DFT results

According to DFT (PBE), BeZnO2 (Pmn21) (-1% biaxial strain in the (001) plane) has a longest Be bond length in the first coordination shell of 1.741 angstrom and a (001) out-of-plane strain of 0.822 %.

According to r²SCAN+D3(BJ), alpha-beryllium chloride (Ibam, No. 72) (-2% (100) biaxial strain) has a longest Be bond length in the first coordination shell of 2.017 angstrom and a (100) out-of-plane strain of 1.560 %.